With r2SCAN+rVV10 with HSE06 band edges, we obtain for Rh(100) (Fm3̄m) on MgS(100) (Fm3̄m) (remark: this method failed a lab check: a barrier's change between two metals on one substrate) an n-type Schottky barrier of 0.95 eV and a p-type Schottky barrier of 2.88 eV. With r2SCAN with HSE06 band edges, we obtain for Pd₃Sn/AlGaN₂(0001̄) (remark: this method failed its lab check) an n-type Schottky barrier of 2.99 eV and a p-type Schottky barrier of 1.19 eV. Calculations on TiSe on GaN(10-10) with r2SCAN with HSE06 band edges (remark: this method failed its lab check) yield an n-type Schottky barrier of 0.66 eV and a p-type Schottky barrier of 2.49 eV. Calculations on Ni(001) on Sr-ended SrZrO3(101) (orthorhombic perovskite structure) with r2SCAN+rVV10 with HSE06 band edges yield an n-type Schottky barrier of 2.03 eV.